Simulation summary

With PBEsol on HSE06 geometries, we obtain for C replacing O complexed with Sc replacing Zr in monoclinic ZrO2 (charge +1, spin 1, on the O site with 3 Zr at a mean 2.09 Å, about C1 symmetry, nucleus: Sc with 6 O at 2.03 to 2.22 Å and 1 C at 2.37 Å, part of the defect, 2.37 Å from the atom with the most spin) (remark: transition-metal guests' couplings missed their lab check) a ⁴⁵Sc isotropic hfc constant of -7.22 MHz and a b(⁴⁵Sc) (where A_∥ = a + 2b) of 5.84 MHz.
Calculations on Sc replacing Ga complexed with a N self-interstitial in wurtzite GaN (P63mc, no. 186) (charge +1, spin 1, about Cs symmetry, nucleus: Sc with 6 N at 2.03 to 2.64 Å, part of the defect, 2.12 Å from the atom with the most spin) with DD-PBE0 on HSE06 geometries (remark: transition-metal guests' couplings missed their lab check) yield a ⁴⁵Sc isotropic hfc constant of 21.5 MHz and a b(⁴⁵Sc) (where A_∥ = a + 2b) of 3.15 MHz.
Calculations on C replacing O complexed with Sc replacing Hf in monoclinic HfO2 (charge +1, spin 1, on the O site with 3 Hf at a mean 2.08 Å, about C1 symmetry, nucleus: Sc with 6 O at 2.06 to 2.19 Å and 1 C at 2.31 Å, part of the defect, 2.31 Å from the atom with the most spin) with PBEsol on HSE06 geometries (remark: transition-metal guests' couplings missed their lab check; the ground state is unsure) yield a ⁴⁵Sc isotropic hfc constant of 5.67 MHz and a b(⁴⁵Sc) (where A_∥ = a + 2b) of 7.43 MHz.
With r2SCAN on HSE06 geometries, we obtain for Ca replacing Al complexed with Sc replacing Al in 2H-AlN (charge 0, spin 1/2, about C1 symmetry, nucleus: Sc with 5 N at 2.01 to 2.88 Å, part of the defect, 4.0 Å from the atom with the most spin) (remark: transition-metal guests' couplings missed their lab check) a ⁴⁵Sc isotropic hfc constant of -0.44 MHz and a b(⁴⁵Sc) (where A_∥ = a + 2b) of 0.26 MHz.
With PBEsol on HSE06 geometries, we obtain for Li replacing Mg complexed with Sc replacing Mg in MgO (Fm-3m, no. 225) (charge +1, spin 1/2, about Cs symmetry, nucleus: Sc with 6 O at 2.06 to 2.13 Å, part of the defect, 3.6 Å from the atom with the most spin) (remark: transition-metal guests' couplings missed their lab check; HSE06, which gave the structure, may spread the hole too far) a ⁴⁵Sc isotropic hfc constant of -1.06 MHz and a b(⁴⁵Sc) (where A_∥ = a + 2b) of 0.15 MHz.